scalar-relativistic MP2 gives an isolated pair of neutral Br and Rh atoms (lowest electronic state found, head-on collision, by centre-of-mass energy) (remark: not checked against measurements) an apsis of the collision at 1000 eV of 0.643 Å and an apsis of the collision at 3000 eV of 0.4621 Å. CCSD(T)//ωB97X-D3(BJ) predicts that the gas-phase dissociation BH(NMe2) → B(NMe2) + H (remark: not checked against measurements) has a 0 K bond dissociation energy of 2.91 eV. r2SCAN+rVV10//rev-vdW-DF2 gives the elementary step Rh(CH2CHCH2)(CO)2* + O* → Rh(CO)2* + CH2CH(CH2)O* on Rh(211) (remark: the same calculation in rev-vdW-DF2 missed its lab check; a lower path, on which other bonds change too, may exist; the slab's lower magnetic state isn't used) an activation energy relative to the separately adsorbed reactants of 2.46 eV. rev-vdW-DF2 predicts that the reaction Al(CH3CH(CH2)CH3)2(acac)* → Al(CH3CH(CH2)CH3)2* + acac* on Al/Co-terminated CoAl(110) (acac: acetylacetonate) (remark: the program warned about an electronic state; DFT didn't follow the whole path) has an Al-O separation at the saddle point for the dissociating bond of 1.90 Å, an imaginary frequency of the transition state (magnitude, rigid slab) of 64 cm-1, a Q_ads^TS (Bader, net) of -1.32 e and a zero-point energy correction to the forward activation energy of -0.06 eV. DD-PBE0 on HSE06 geometries predicts that a Si_i center in diamond cubic Si (Fd-3m) (charge -1, spin 1/2, about C2v symmetry, nucleus: Si with 4 Si at 2.29 to 2.46 Å, part of the defect and with the most spin, mean of 2 alike) (remark: probably depends on the cell's size; sensitive to the k-mesh) has a site spin magnetisation (Voronoi-cell integration) of 0.118 electrons. LDA on r2SCAN+rVV10 geometries predicts that a free-standing (11-20)-cut membrane of corundum-structured Al2O3 (R-3c) comprising 6 cationic layers (indexed on a 4.8 × 4.8 × 13.0 Å cell, with 4 HF taken up on each face per 36 Å² cell) (remark: not checked against measurements) has a surface energy σ (mean of both faces, relative to the crystal and free HF at 0 K) of -1.57 J m-2, an excess energy over the bulk corundum-type α phase (space group R-3c) and isolated HF at 0 K of -290.5 meV per cation and an energy of adsorption on the initially bare film, per HF (negative when energetically favoured) of -2.205 eV. r2SCAN with spin–orbit coupling predicts that TlCu2Te2 (I4/mmm) (r2SCAN structure) has an average Fermi velocity of 5.65 ×10⁵ m/s. ωB97X-D3(BJ) predicts that the silylation channel of the gas-phase SiCl(CH3)3 + Si2H6 reaction leading to CH3Si(CH3)2SiH3 + SiH3Cl has a Si-Si distance (new bond in the first product) of 2.33 Å, a Si-Si Mayer bond order (new bond in the first product) of 0.93, a Hirshfeld charge of the reaction-site Si atom in the first product of 0.29 e, a Si-Cl distance (new bond, second product) of 2.05 Å, a MBO of the newly formed Si–Cl bond in product 2 of 1.13 and a Si Hirshfeld charge (product 2) of 0.34 e. B2GP-PLYP-D3(BJ)//ωB97X-D3(BJ) gives the gas-phase ion-pair formation e⁻ + P(OMe)3 → P(OMe)2⁺ + OCH3⁻ + e⁻ (remark: not checked against measurements) a thermodynamic threshold (T = 0 K) of 8.80 eV. B3LYP-D4/C-PCM gives the transition state in the aqueous cleavage of the Ge-H bond of GeH(GeH3)(OH)-H (a cluster model of germanium) by HF (3 further explicit waters, etchant at 1 mol/L, direct path with no adduct; at this point: Ge-F forms, Ge-H breaks and 4 H transfers) an interatomic distance r(Ge-H) for the bond to the departing group of 1.834 Å, a magnitude of the unstable-mode frequency of 1047 cm-1, a Ge···F distance for the bond being formed of 1.926 Å and a ∠(incoming group···central atom–leaving group) of 172 °. BEEF-vdW on rescaled rev-vdW-DF2 geometries gives Ti in place of one Si atom 0.6 Å below the Si-terminated hexagonal MoSi2(10-11) surface (remark: the same calculation in rev-vdW-DF2 missed its lab check on pure metals) a substitution energy of Ti for Si relative to bulk Ti and bulk Si of -0.01 eV and a segregation energy relative to the equivalent site 4.5 Å below the surface (negative if this site is favored) of -0.58 eV. rev-vdW-DF2//r2SCAN+rVV10 predicts that hydroxylated m-HfO2(-111) [2.3 terminal + 2.3 bridging OH nm⁻², 0.8 OH nm⁻² → F] (1.31 nm² cell) has a vacuum level shift relative to the unmodified surface, referenced to the electrostatic potential deep in the slab of -0.04 eV. r2SCAN-D4//ωB97X-D3(BJ) gives gaseous AsI3 (name: arsenic triiodide) (remark: not checked against measurements) an IP_ad of 8.73 eV and an adiabatic EA of 2.38 eV. r2SCAN+rVV10 predicts that rutile TiO2 with 1 Sc for Ti and 1 interstitial H in 16 formula units (lowest arrangement found, stress-free, space group P1) (remark: not checked against measurements; the rutile cell can't hold a distortion that may lower it) has an O weight at the valence band maximum (VBM) of 0.97, a CBM Ti fraction of 0.95 and a CBM O fraction of 0.05. LDA on r2SCAN+rVV10 geometries gives a freestanding (-111)-oriented monoclinic Hf0.5Zr0.5O2 (P21/c) thin film with a thickness of 5 cation layers (Hf and Zr in alternate planes, with 2 × (O replaced by NH) on each face per 44 Å² cell) (remark: not checked against measurements; sensitive to the arrangement of H) a vacuum-level difference ΔE_vac between the two sides (absolute value) of 0.03 eV. scalar-relativistic r2SCAN gives the Cr–I pair (neutral atoms, isolated) (lowest electronic state found, spin-unrestricted) a ⟨S²⟩ value at R = 0.3 Å of 0.75, a ⟨S²⟩ value at R = 0.35 Å of 1.76, a ⟨S²⟩ value at R = 0.4 Å of 4.54, a ⟨S²⟩ value at R = 0.45 Å of 3.76, a ⟨S²⟩ value at R = 0.5 Å of 3.76 and a ⟨S²⟩ value at R = 0.6 Å of 3.76. HSE gives the O_N-O_i associate in β-Si3N4 (P6_3/m) (charge 0, spin 1/2, on the N site with 3 Si at a mean 1.73 Å, about Cs symmetry, nucleus: Si with 4 N at 1.73 to 1.77 Å, 2.49 Å from the atom with the most spin) a site spin magnetisation (Voronoi-cell integration) of -0.005 electrons, a local p-channel spin population (PAW-sphere projection) of -0.003 electrons and a d contribution to the site's PAW-sphere spin magnetisation of -0.001 electrons. GGA-PBEsol gives the (6 5 -1) surface of Mo (Im-3m) (unreconstructed, vicinal to (110)) (remark: not checked against measurements) a surface energy σ of 3.29 J m-2. a collision-limit estimate on PBE0-D3(BJ) gives the gas-phase reaction HfF4(NH2Me) → HfF4 + MeNH2 (remark: not checked against measurements) a log₁₀ of the upper-bound high-pressure-limit rate coefficient in s⁻¹ at 200 °C of 5.9, a log₁₀ of the upper-bound high-pressure-limit rate coefficient in s⁻¹ at 300 °C of 7.9 and a log₁₀ of the upper-bound high-pressure-limit rate coefficient in s⁻¹ at 400 °C of 9.3. r2SCAN-D4//ωB97X-D3(BJ) predicts that gaseous CH2(SiMe3)2 (name: bis(trimethylsilyl)methane) has an IP_ad of 8.35 eV. ωB97M-V//r2SCAN+rVV10 predicts that the reaction Hf* + 4 F* + Sn(acac)2(g) → Hf vacancy + HfF3(acac)(g) + SnF(acac)(g) at a top Hf atom (originally bonded to 6 F) on HfF4(100) (1.52 nm² cell) (remark: r2SCAN+rVV10 missed its lab check on which materials etch) has an overall reaction energy, normalised to the number of atoms removed of 3.16 eV. B2GP-PLYP-D3(BJ)//ωB97X-D3(BJ) gives the gas-phase dissociative ionization e⁻ + WCpH → WCp + H⁺ + 2 e⁻ (remark: not checked against measurements; a ground state's spin is unsure; a structure keeps a stray imaginary mode) a thermodynamic threshold (T = 0 K) of 17.10 eV. r2SCAN+rVV10 gives the removal of one surface atom as AlO(g) on O adsorbed on clean Al(100), coverage 0.8 nm⁻² (1.27 nm² cell) (remark: not checked against measurements; a rebuilt layer, which a real surface needn't reach; an upper bound) an E_rem, lowest value among the sites found, any ligands sourced from the surface of 5.93 eV. HSE06 on r2SCAN+rVV10 geometries predicts that P21/c ZrO2 co-doped with 12.5% Al and 6.25% Ge on the cation sublattice, charge-compensated by vacancies on 3.12% of O sites (stress-free, one quasi-random Zr26Al4Ge2O62 cell) (remark: not checked against measurements; the polar phase is strongly distorted) has an energy relative to the polar o-phase (Pca2_1) of -97.6 meV per formula unit. HISS predicts that interstitial H in a non-crystalline In-Ga-Zn mixed oxide (In:Ga:Zn = 2:3:1 by moles of metal) (remark: a learned potential made the glass; leaves out levels buried in the valence band) has a std. dev. over sites of the occupied H KS level, charge -1 of 0.24 eV. ωB97X-D3(BJ) gives the metathesis reaction TiI4 + Si2H6 → TiHI3 + SiH3SiH2I in the gas phase an entropy of activation at 298 K with respect to the free reactants (singlet channel, 1 bar standard state) of -161.1 J/(mol K) and a zero-point energy of the singlet transition state relative to the separated reactants of 6.3 kJ mol⁻¹. r2SCAN+rVV10 gives Gd_Al at the 180° (10-10) domain wall in wurtzite AlN (the zigzag inversion boundary IDB*, charge 0, one defect per 93 Å² of wall) (remark: not checked against measurements) an Eb to the domain wall (positive if attractive) of 0.036 eV and an absolute energy difference between the two domains of 0.000 eV. rev-vdW-DF2//r2SCAN+rVV10 predicts that the reaction Zr(CH3)4* → Zr vacancy + Zr(CH3)4(g) at a top Zr atom (originally bonded to 6 F) on β-ZrF4(-111) surface (1.80 nm² cell) (remark: not checked against measurements) has an E_des of the etch product of 0.48 eV. ωB97M-V//ωB97X-D3(BJ) predicts that the gas-phase dissociation Ru(allyl)Cl(CO)⁺ → RuCl(CO)⁺ + allyl (remark: not checked against measurements) has a fragmentation energy at 0 K of 3.42 eV. r²SCAN gives an In atom (bonded to 5 O; 3.60 Å from the defect) at an O vacancy holding one H (charge -1; as H on metal; the missing O was bonded to 1 In, 1 Ga and 1 Zn; nearest metals Ga at 1.4 Å, In at 1.8 Å, Zn at 2.2 Å, In at 3.2 Å and Zn at 3.3 Å) in amorphous 4:2:3 indium-gallium-zinc oxide (remark: such values missed their lab check, which had only other elements; a learned potential made the glass; it may ionize in a larger cell; metals trap two of the electrons, and in HSE06 such forms are almost never as stable as charge +1) a nuclear quadrupole interaction constant C_Q(¹¹⁵In) of 202 MHz and an asymmetry parameter η of the electric field gradient tensor of 0.57. PBE0-D3(BJ)//ωB97X-D3(BJ) predicts that dissociative electron capture by gaseous La(SiH3)Cl2 to form the LaCl2⁻ anion and neutral SiH3 (remark: not checked against measurements) has a thermodynamic threshold (T = 0 K) of 1.20 eV. HSE predicts that a doubly H-occupied O vacancy in amorphous indium gallium oxide (In/Ga = 1/2) (remark: a learned potential made the glass; not checked against measurements; the RPA puts such levels lower in energy) has a standard deviation of the (+2/0) charge transition level over sites of 0.27 eV and a σ of ε(+2/0) over sites, after any downhill hop at each charge of 0.23 eV.